{"compound": "TaNb₅N₆", "space_group": "P6̄m2", "method": "SevenNet-0 (machine-learned potential)", "softest optical mode frequency at q = 0 (negative if unstable) [cm^-1]": 63.81}